Within r²SCAN+rVV10, Sb_2/1T-HfS2 (monolayer) (lowest heaped or upright form) is found to have a shortest Sb-Sb distance in the cluster of 2.48 Å, a shortest distance to a surface S atom of 3.60 Å, a Bader charge transfer from the cluster to the support (positive when the cluster loses electrons) of 0.06 e, a net spin magnetisation of the cluster by Hirshfeld partitioning of 0.0 Bohr magnetons and an adhesion energy from a single-point free-cluster reference at the supported geometry (positive if bound) of 0.25 eV.
a 3-atom Sb cluster on Ag(111) (lowest flat-lying form) was studied in r²SCAN+rVV10, where its shortest Sb-Sb distance in the cluster equals 2.92 Å, its shortest distance to a surface Ag atom equals 2.88 Å, its Bader charge transfer from the cluster to the support (positive when the cluster loses electrons) equals 0.17 e, its net spin magnetisation of the cluster by Hirshfeld partitioning equals 0.0 Bohr magnetons and its adhesion energy from a single-point free-cluster reference at the supported geometry (positive if bound) equals 4.50 eV.